Simulation summary

When La incorporated on the Y sublattice (LaY) (site 1 of 2) in YPtAs (space group P6₃/mmc) (sublattice concentration 1/12) is calculated with HSE12s, the density of states within about 0.4 eV of the Fermi energy is 0.208 states/eV per atom.
When a neutral Mo vacancy in Ti2TaMoSi4 (space group Pmm2) (32-atom cell) is calculated with r²SCAN, the density of states within about 0.4 eV of the Fermi energy is 0.524 states/eV per atom.
When Hf₃Cu (space group P4/mmm) is calculated with HSE06, the density of states within about 0.4 eV of the Fermi energy is 0.676 states/eV per atom.
When Ru₄Zn₂GaGe (space group P4/mmm) is calculated with vdW-DF-C09, the density of states within about 0.4 eV of the Fermi energy is 1.001 states/eV per atom.
When the neutral Ge self-interstitial (Geᵢ) in La₂Ni₃GaGe₄ (space group P-4m2) (calculated in a cell of 30 atoms) is calculated with HSE06, the density of states within about 0.4 eV of the Fermi energy is 0.286 states/eV per atom.
When Os incorporated on the Fe sublattice (OsFe) in FePd₅Sb (space group P4/mmm) (sublattice concentration 1/4) is calculated with PBEsol, the density of states within about 0.4 eV of the Fermi energy is 0.676 states/eV per atom, the electron spin polarization in an energy window around EF is -13.51 % and the largest atomic spin magnetic moment is 3.418 Bohr magnetons.
When NbGe2 (space group P6422) is calculated with vdW-DF3-opt1, the density of states within about 0.4 eV of the Fermi energy is 0.359 states/eV per atom.
When Ge incorporated on the Nb sublattice (GeNb) in niobium subcarbide (Nb₂C) (space group P-3m1) (sublattice concentration 1/18) is calculated with HSE06, the density of states within about 0.4 eV of the Fermi energy is 0.264 states/eV per atom.
When a neutral Al-on-Cu antisite (AlCu) (next to 8 Al and 3 Cu) in Ni₂Cu₄Al₉ (space group P-3m1) (calculated in a cell of 45 atoms) is calculated with BLYP, the density of states within about 0.4 eV of the Fermi energy is 0.275 states/eV per atom.
We ran r2SCAN+SOC on La₂Rh₄GaAs₃ (space group C222) and found that its density of states within about 0.4 eV of the Fermi energy is 0.624 states/eV per atom.
We ran HSEsol on Pb substituting for Ge in Hf3Ti2Ge3 (space group P63/mcm) (1 in 12) and found that its density of states within about 0.4 eV of the Fermi energy is 0.394 states/eV per atom.
When TiRh₂Sn (space group I4/mmm) is calculated with r²SCAN (remark: doubtful: the average over energy may be far from the value at the Fermi level itself, and can even change the other way), the density of states within about 0.4 eV of the Fermi energy is 0.539 states/eV per atom.